First-principles data

DFT (PBEsol) run on W₄Rh (I4/m, no. 87) finished: formation energy from the elements = 0.1 eV/atom